Calculated properties

Q: What does r2SCAN+U give for Ni2TeO6 (No. 149)?
A: The density is 5.19 g/cm³ and the energy above competing phases is 155 meV/atom.

Task: estimate the r2SCAN+rVV10 result for BiP6F3 (No. 2).
Answer: energy of formation -1.04 eV/atom

Task: estimate the r2SCAN+rVV10 result for Rb3SbO2Cl4 (No. 127).
Answer: density 3.87 g/cm³, energy above competing phases 68 meV/atom and cohesive energy 3.48 eV/atom

Q: What does HSE06 give for BaBe2N2 (No. 140)?
A: The net moment is 0.00 μB/atom.

Task: estimate the r²SCAN result for Ti5Mn3N (No. 123) (remark: the magnetic order is undecided).
Answer: largest atomic moment 2.80 μB, magnetisation 0.00 T, size of the spin polarisation at Fermi level 0.0 % and lead of parallel spins over the best other order -1.5 meV per magnetic atom

Experiment gives OsP4 (h, triclinic, P-1) a band gap of 0.6 eV (powder, 450 to 500 K, thermal gap, twice the resistivity activation energy, resistivity vs temperature).
Task: estimate the G0W0@r2SCAN result for α-osmium tetraphosphide (No. 14) (start: r²SCAN).
Answer: least direct gap by G0W0 from r2SCAN 1.45 eV and excess of the least direct gap over the band gap by G0W0 from r2SCAN 0.33 eV

Task: estimate the G0W0@r2SCAN result for AlSn2PO6 (No. 163) (start: r²SCAN).
Answer: least direct gap by G0W0 from r2SCAN 4.37 eV and excess of the least direct gap over the band gap by G0W0 from r2SCAN 1.64 eV

Q: What does r²SCAN give for NaFeIO6 (P312) (remark: the magnetic order is undecided)?
A: The net moment is 0.22 μB/atom.

Task: estimate the PBEsol result for V3Co (Pm-3n).
Answer: net moment 0.00 μB/atom

Task: estimate the evGW0 result for AgReO4 (I41/a).
Answer: computed band gap 4.62 eV

Q: What does r²SCAN give for Pd6PtCd2Tl (Cmmm) (no spin)?
A: The density is 12.79 g/cm³, the cohesive energy is 3.72 eV/atom and the states at Fermi level is 0.74 per eV per atom.

Q: What does HSEsol give for Cs4Sb2Br3Cl9 (No. 35)?
A: The net moment is 0.00 μB/atom.

Task: estimate the r²SCAN result for Ga6P7H3 (No. 1).
Answer: net moment 0.00 μB/atom

Q: What does r²SCAN give for TaO2I (No. 63)?
A: The net moment is 0.00 μB/atom.

Task: estimate the r²SCAN result for Ti4Re3Cu (Im-3m).
Answer: net moment 0.00 μB/atom

Q: What does r2SCAN+D4 give for ScNbSe2I5 (No. 22)?
A: The computed band gap is 1.51 eV.

Q: What does r²SCAN give for CsLiF2 (No. 63)?
A: The computed band gap is 7.20 eV.

Q: What does r²SCAN give for Sc2S3 (Fddd)?
A: The volume is 21.4 Å³/atom.

Task: estimate the r²SCAN result for Ba2WO5 (No. 99).
Answer: energy of formation -2.86 eV/atom

Q: What does LAK give for KMgAlP2 (No. 66)?
A: The energy of formation is -0.80 eV/atom.

Q: What does HSE06 give for HgCdO2 (No. 12)?
A: The computed band gap is 1.94 eV.

Task: estimate the r²SCAN result for YMgZn (No. 189).
Answer: bulk modulus 59 GPa

Task: estimate the r2SCAN+D4 result for Pt2BrCl3 (No. 4).
Answer: density 6.52 g/cm³

Task: estimate the r²SCAN result for EuAsO4 (Cmcm).
Answer: computed band gap 0.50 eV

Task: estimate the PBEsol+U+V (U and V by linear response) result for CrVCl4 (No. 15) (element: V).
Answer: largest moment of an atom by PBEsol+U+V 3.48 μB

Q: What does r²SCAN give for K3Pt5Au (Imma)?
A: The net moment is 0.00 μB/atom.

Task: estimate the r²SCAN result for Mg3V2O5 (No. 12).
Answer: density 4.45 g/cm³ and cohesive energy 5.54 eV/atom

Q: What does HSE06 give for IrBS3 (C2/m)?
A: The computed band gap is 0.69 eV.

Task: estimate the r²SCAN result for GdCmO3 (No. 156).
Answer: largest atomic moment 6.84 μB, magnetisation 0.56 T and lead of parallel spins over the best other order -13 meV per magnetic atom

Task: estimate the r²SCAN result for beta-Na2ThF6.
Answer: computed least direct gap 7.40 eV

Q: What does r²SCAN give for NbRu3B (No. 221)?
A: The density is 10.19 g/cm³, the energy above competing phases is 98 meV/atom, the cohesive energy is 6.60 eV/atom and the states at Fermi level is 0.28 per eV per atom.

Task: estimate the HSE06 result for CuPS (Pnma).
Answer: net moment 0.00 μB/atom